1. C14 YOs2 [P6_3/mmc, hexagonal], (10-11) surface: r²SCAN+rVV10 work function 3.4 eV